| Crystal | System | Theory | Lower bound on the transition state's imaginary frequency [cm-1] |
|---|---|---|---|
| α-cristobalite SiO₂(101) surface with 4.9 single silanol groups/nm² | reaction O-SiH3* + tBuOH → O-SiH2(OtBu)* + H2 (co-reactant's ligand exchange; following O-H* + SiH3(NiPr2) → O-SiH3* + HNiPr2; the grafted Si is bonded to one O of the surface), simulation cell of area 1.63 nm² | r2SCAN+rVV10 | 809 |